First-principles data

r²SCAN predicts that W2Fe21P6 in Fm-3m has an energy of formation of -0.14 eV per atom. r²SCAN predicts that monoclinic Mg$_{2}$Pd$_{3}$ in C2/m has an energy of formation of -0.65 eV per atom. r²SCAN predicts that hexagonal YPdGa in P$\bar{6}$2m has an energy of formation of -0.92 eV per atom. r²SCAN predicts that triclinic Ta$_{4}$Nb$_{7}$ in P$\bar{1}$ has an energy of formation of 0.00 eV per atom. r2SCAN+rVV10 predicts that monoclinic Cs$_{4}$SbBr in C2/c has an energy of formation of -1.01 eV per atom. r²SCAN gives CaZn2IrO6 in C2/c an energy of formation of -1.59 eV per atom. r²SCAN gives La2Pt4GeP3 in P-4m2 an energy of formation of -1.09 eV per atom. r²SCAN predicts that monoclinic LiRuF$_{4}$ in P2$_{1}$/c has an energy of formation of -2.31 eV per atom. r²SCAN gives hexagonal Dy$_{5}$Ge$_{3}$C in P6$_{3}$/mcm an energy of formation of -0.87 eV per atom. r²SCAN gives Ti3Cu2O in P4132 an energy of formation of -1.03 eV per atom. r2SCAN+rVV10 predicts that monoclinic K$_{3}$TlTh$_{2}$S$_{6}$ in C2/m has an energy of formation of -1.79 eV per atom. r²SCAN predicts that orthorhombic Sc$_{2}$AgS in Cmcm has an energy of formation of -1.15 eV per atom. r2SCAN+rVV10 predicts that monoclinic C$_{16}$H$_{13}$NO$_{3}$ in P2$_{1}$ has an energy of formation of -0.19 eV per atom. r²SCAN gives monoclinic ZnAl$_{2}$SiO$_{6}$ in C2/c an energy of formation of -2.83 eV per atom. r2SCAN+rVV10 gives orthorhombic KAg$_{2}$Br$_{3}$ in Pmmn an energy of formation of -0.92 eV per atom. r²SCAN gives orthorhombic Nb$_{6}$Mo$_{5}$Mn in Immm an energy of formation of -0.09 eV per atom. r²SCAN gives tetragonal Sc$_{2}$ZrZn$_{3}$ in P4/mmm an energy of formation of -0.37 eV per atom. r2SCAN+rVV10 gives rhombohedral CsRb$_{2}$SbI$_{6}$ in R3 an energy of formation of -1.15 eV per atom. r²SCAN predicts that orthorhombic BaCeO$_{3}$ in Pnma has an energy of formation of -3.43 eV per atom. In the lab, it shows a formation enthalpy of -1686.5 kJ/mol (298.15 K, calorimetry). r²SCAN predicts that cubic La$_{4}$Pd$_{12}$Si in Im$\bar{3}$m has an energy of formation of -0.88 eV per atom. r²SCAN gives rhombohedral BaPdZn$_{2}$ in R3m an energy of formation of -0.47 eV per atom. r²SCAN gives tetragonal La$_{2}$LuSi$_{2}$ in P4/mbm an energy of formation of -0.75 eV per atom. r²SCAN predicts that tetragonal Ca$_{2}$Pd$_{4}$InSb$_{3}$ in P$\bar{4}$m2 has an energy of formation of -0.77 eV per atom. r²SCAN predicts that tetragonal PbTh$_{2}$N$_{2}$ in I4/mmm has an energy of formation of -1.56 eV per atom.